Simulation summary

GaNb4S8 in F-43m, neutral sulfur vacancy defect (4-fold site), 26-atom supercell, elemental reference states
functional: r2SCAN
remark: doubtful: it includes the strain energy of another functional's geometry
E_f: 3.04 eV

Fe2Ce5B6 in R-3m, neutral cerium vacancy defect (17-fold site), 52-atom supercell, elemental reference states
functional: BEEF-vdW
remark: doubtful: it includes the strain energy of another functional's geometry
E_f: 1.83 eV

BiGaZn in F-43m, neutral interstitial nitrogen, 24-atom supercell, elemental reference states
functional: r2SCAN+SOC
remark: doubtful: it includes the strain energy of another functional's geometry
E_f: 1.11 eV

W3Ti in Fm-3m, neutral titanium antisite on the tungsten site (next to 8 W), 32-atom simulation cell, W-rich chemical potentials
functional: vdW-DF-cx
E_f: 0.91 eV

Ag5Pd2 in C2/m, neutral silver vacancy defect (site 3 of 3), 28-atom simulation cell, Ag-rich chemical potentials
functional: PET-MAD-S 1.6 (machine-learned potential)
E_f: 1.14 eV

Al2Zn3Ag2 in C2/m, neutral zinc antisite on the silver site, 28-atom supercell, elemental reference states
functional: r2SCAN+D4+SOC
remark: doubtful: it includes the strain energy of another functional's geometry
E_f: 0.10 eV

ordered Ta0.5Nb0.5C in P31m, neutral native niobium interstitial, 36-atom supercell, elemental reference states
functional: PBEsol
E_f: 0.14 eV

IrTiSc in P31m, neutral iridium vacancy defect (9-fold site), 27-atom supercell, elemental reference states
functional: TPSS
remark: doubtful: it includes the strain energy of another functional's geometry
E_f: 4.19 eV